Simulation summary

tetragonal V2Co (I4/mcm) | LAK | density of states within about 0.2 eV of the Fermi energy: 1.137 states/eV per atom
TiNb2 (Cmcm) | SCAN+rVV10 | density of states within about 0.2 eV of the Fermi energy: 1.399 states/eV per atom
hexagonal SrAuP (P-6m2) | r²SCAN | density of states within about 0.2 eV of the Fermi energy: 0.137 states/eV per atom
orthorhombic Pt2CuIn (Pmmm) | HSE | density of states within about 0.2 eV of the Fermi energy: 0.206 states/eV per atom | mean magnitude of the group velocity on the Fermi surface: 11.21 10⁵ m/s
rhombohedral Hf2N (R-3m) | GGA-PBEsol | density of states within about 0.2 eV of the Fermi energy: 0.682 states/eV per atom | mean magnitude of the group velocity on the Fermi surface: 4.054 10⁵ m/s | Voigt–Reuss–Hill shear modulus: 42.11 GPa | VRH-averaged elastic modulus E: 117.3 GPa | elastic stiffness constant C11: 332.9 GPa | elastic stiffness constant C12: 109.1 GPa
tetragonal IrCu8 (I4/mmm), uniaxial strain ∥ [110]: +1.5% | r2SCAN+rVV10 | density of states within about 0.2 eV of the Fermi energy: 0.438 states/eV per atom | energy relative to the unstrained structure: 0.694 meV/atom | uniaxial stress σ (positive in tension): 1.248 GPa
trigonal MnNi3Ga2 (P-3m1), +1.5% (0001) biaxial strain, out-of-plane dimension fixed | r²SCAN | density of states within about 0.2 eV of the Fermi energy: 0.597 states/eV per atom | spin polarization near the Fermi level: -29.88 % | largest single-site spin moment (m_max): 3.866 Bohr magnetons | energy relative to the unstrained structure: 6.640 meV/atom | average in-plane stress (σ_xx + σ_yy)/2 (tensile > 0): 5.605 GPa
monoclinic ZrSnSe2Te2 (P2/m) | r2SCAN+rVV10 | density of states within about 0.2 eV of the Fermi energy: 0.300 states/eV per atom
Ti2TaSn (Cmcm) | optPBE-vdW | density of states within about 0.2 eV of the Fermi energy: 0.899 states/eV per atom
orthorhombic Sr2Ag (Pnnm) | r2SCAN+SOC | density of states within about 0.2 eV of the Fermi energy: 0.684 states/eV per atom
Zr4C3N (Cmmm) | GGA-PBEsol | density of states within about 0.2 eV of the Fermi energy: 0.199 states/eV per atom
cubic ZrNb3C4 (Pm-3m) | OFR2 | density of states within about 0.2 eV of the Fermi energy: 0.342 states/eV per atom
monoclinic Mg2AgZn2Hg (C2/m), +2.25% (001) biaxial strain, out-of-plane dimension fixed | r²SCAN | density of states within about 0.2 eV of the Fermi energy: 0.266 states/eV per atom | average in-plane stress (σ_xx + σ_yy)/2 (tensile > 0): 3.664 GPa
Ga3AlN3As (Pm) | LAK | density of states within about 0.2 eV of the Fermi energy: 0.027 states/eV per atom
rhombohedral Zr3BN (R-3), keeping the Zr3CN lattice | r2SCAN+SOC | density of states within about 0.2 eV of the Fermi energy: 0.636 states/eV per atom
Mo2Nb2CN3 (Pmm2) | GGA-PBEsol | density of states within about 0.2 eV of the Fermi energy: 0.267 states/eV per atom | Voigt–Reuss–Hill shear modulus: 242.1 GPa | VRH-averaged elastic modulus E: 593.0 GPa | VRH Poisson's ratio: 0.225 | longitudinal acoustic velocity (polycrystalline average): 8.863 km s⁻¹ | transverse acoustic velocity v_T in polycrystalline form: 5.280 km s⁻¹